1. cubic diamond (carbon), As_C-O_C, Cs-symmetric defect, net charge +1: PBEsol at r2SCAN's lattice average distance between the defect O atom and 2 neighboring C atoms 1.413 angstrom